Computed values

CaBi2RuO8 (P2/m)
functional: r2SCAN
N_3d(E_F) of Ca in states/(eV·Ca atom): 0.005
N_6s(E_F) of Bi in states/(eV·Bi atom): 0.034
N_6p(E_F) of Bi in states/(eV·Bi atom): 0.002
N_4d(E_F) of Ru in states/(eV·Ru atom): 0.072
N_2p(E_F) of O in states/(eV·O atom): 0.025

V2PdPt3 (Pmm2, no. 25)
functional: r2SCAN
N_3d(E_F) of V in states/(eV·V atom): 0.86
N_4d(E_F) of Pd in states/(eV·Pd atom): 0.24
N_5d(E_F) of Pt in states/(eV·Pt atom): 0.25

Ba6AsS4 (Cmcm, no. 63)
functional: r²SCAN+rVV10
N_5d(E_F) of Ba in states/(eV·Ba atom): 0.26
N_4s(E_F) of As in states/(eV·As atom): 0.005
N_4p(E_F) of As in states/(eV·As atom): 0.048
N_3p(E_F) of S in states/(eV·S atom): 0.014

La2Ge2Bi (Cmmm, no. 65)
functional: r²SCAN+rVV10
N_5d(E_F) of La in states/(eV·La atom): 0.42
N_4f(E_F) of La in states/(eV·La atom): 0.094
N_4s(E_F) of Ge in states/(eV·Ge atom): 0.055
N_4p(E_F) of Ge in states/(eV·Ge atom): 0.18
N_6s(E_F) of Bi in states/(eV·Bi atom): 0.012
N_6p(E_F) of Bi in states/(eV·Bi atom): 0.29

Mg4Sc3S8 (C2/m, no. 12)
functional: r2SCAN
N_3d(E_F) of Sc in states/(eV·Sc atom): 0.81
N_3p(E_F) of S in states/(eV·S atom): 0.020

TaPd4Au4 (I4/mmm)
functional: r2SCAN
N_5d(E_F) of Ta in states/(eV·Ta atom): 0.89
N_4d(E_F) of Pd in states/(eV·Pd atom): 0.15
N_5d(E_F) of Au in states/(eV·Au atom): 0.084

MgPd14Al (P4/mmm, no. 123)
functional: r2SCAN
N_4d(E_F) of Pd in states/(eV·Pd atom): 1.17
N_3p(E_F) of Al in states/(eV·Al atom): 0.16

Sc2Hf2Al (Cmcm, no. 63)
functional: r2SCAN
N_3d(E_F) of Sc in states/(eV·Sc atom): 1.02
N_5d(E_F) of Hf in states/(eV·Hf atom): 0.65
N_3p(E_F) of Al in states/(eV·Al atom): 0.20

ScCu4Zn4 (I4/mmm, no. 139)
functional: r2SCAN
N_3d(E_F) of Sc in states/(eV·Sc atom): 1.04
N_3d(E_F) of Cu in states/(eV·Cu atom): 0.083
N_3d(E_F) of Zn in states/(eV·Zn atom): 0.009

Pd2Au3Zn4 (C2/m, no. 12)
functional: r2SCAN
N_4d(E_F) of Pd in states/(eV·Pd atom): 0.14
N_5d(E_F) of Au in states/(eV·Au atom): 0.052
N_3d(E_F) of Zn in states/(eV·Zn atom): 0.006

Mg6Zn2Sn (Immm, no. 71)
functional: r2SCAN
N_3d(E_F) of Zn in states/(eV·Zn atom): 0.005
N_5s(E_F) of Sn in states/(eV·Sn atom): 0.057
N_5p(E_F) of Sn in states/(eV·Sn atom): 0.37

Ta5NbSn2 (P-4m2, no. 115)
functional: r2SCAN
N_5d(E_F) of Ta in states/(eV·Ta atom): 1.33
N_4d(E_F) of Nb in states/(eV·Nb atom): 1.34
N_5s(E_F) of Sn in states/(eV·Sn atom): 0.024
N_5p(E_F) of Sn in states/(eV·Sn atom): 0.22